Calculated properties

DFT-r2SCAN predicts that a (110)-oriented surface of MoN (space group Pm-3m) has a work function of 4.09 eV. Experiment gives MoN (phase not stated) a work function of 5.33 eV (capacitor top electrode material).
DFT-r2SCAN gives a (001)-oriented surface of HfCu (space group P4/nmm) a work function of 4.46 eV.